SnRh2Sc (P4/mmm) | r²SCAN | enthalpy of formation: -0.88 eV atom⁻¹
Zr6Si2B (P-62m) | r²SCAN | enthalpy of formation: -0.66 eV atom⁻¹
Tc3Nb2Zr (P4/mmm) | r²SCAN | enthalpy of formation: -0.44 eV atom⁻¹
InCuY4 (C2/c) | r²SCAN | enthalpy of formation: -0.24 eV atom⁻¹
Mg7Sr2 (R-3m) | r²SCAN | enthalpy of formation: -0.07 eV atom⁻¹
K4(O2)3 (Cc) | r²SCAN | enthalpy of formation: -1.04 eV atom⁻¹; vs observed: K2O3 (phase not stated): formation enthalpy = -523 kJ/mol (298.15 K)
Fe3Mg4Eu4H22 (P-43m) | r²SCAN | enthalpy of formation: -0.48 eV atom⁻¹
Pt7RhB3 (Cm) | r²SCAN | enthalpy of formation: -0.25 eV atom⁻¹
Na2Cu2USe4 (C2/m) | r²SCAN | enthalpy of formation: -1.10 eV atom⁻¹
KTP-type silver titanyl phosphate | r²SCAN | enthalpy of formation: -2.37 eV atom⁻¹
TiEuSbO6 (P312) | r²SCAN | enthalpy of formation: -2.64 eV atom⁻¹
Ga5CoLu (P4/mmm) | r²SCAN | enthalpy of formation: -0.43 eV atom⁻¹
Al12Pt7Y2 (P-6) | r²SCAN | enthalpy of formation: -1.07 eV atom⁻¹
vacancy-ordered double perovskite NbCs2Cl6 | r²SCAN+rVV10 | enthalpy of formation: -2.06 eV atom⁻¹; vs observed: formation enthalpy = -1663 kJ/mol
C18H10FeN4 (P-1) | r²SCAN+rVV10 | enthalpy of formation: 0.22 eV atom⁻¹
TlHP2O6 (P-1) | r²SCAN | enthalpy of formation: -1.94 eV atom⁻¹
InLaSr2O (P4/mmm) | r²SCAN+rVV10 | enthalpy of formation: -1.53 eV atom⁻¹
CuPt (P4/mmm) | r²SCAN | enthalpy of formation: -0.15 eV atom⁻¹
Eu2H2ICl (P4mm) | r²SCAN | enthalpy of formation: -1.54 eV atom⁻¹
RuCoCaSi2 (I-4m2) | r²SCAN | enthalpy of formation: -0.66 eV atom⁻¹
Rb6TeI2Br2 (C2/m) | r²SCAN+rVV10 | enthalpy of formation: -1.60 eV atom⁻¹
C9H14Br4 (P-1) | r²SCAN+rVV10 | enthalpy of formation: -0.11 eV atom⁻¹
Ag5ScLa4 (P4/mmm) | r²SCAN | enthalpy of formation: -0.24 eV atom⁻¹
Al3Cu12Ge (P4/mmm) | r²SCAN | enthalpy of formation: -0.13 eV atom⁻¹
ZnAgHf2 (P4mm) | r²SCAN | enthalpy of formation: -0.14 eV atom⁻¹
Al3ZnZr2 (P6_3/mmc) | r²SCAN | enthalpy of formation: -0.56 eV atom⁻¹
CuSbTe (P2_13) | r²SCAN | enthalpy of formation: 0.03 eV atom⁻¹
rosenhahnite (Ca3Si3O10H2) | r²SCAN | enthalpy of formation: -2.91 eV atom⁻¹
SrPdPtGe2 (I-4m2) | r²SCAN | enthalpy of formation: -0.77 eV atom⁻¹
AgBa5 (C2/m) | r²SCAN | enthalpy of formation: -0.07 eV atom⁻¹
Be2YRbCl8 (R-3) | r²SCAN+rVV10 | enthalpy of formation: -2.14 eV atom⁻¹
RbLiDy2O4 (Cmcm) | r²SCAN | enthalpy of formation: -3.10 eV atom⁻¹